Within GGA-PBEsol, WPt (Pmma) is found to have a lowest optical phonon frequency at Γ (imaginary shown as negative) of 90.49 cm⁻¹.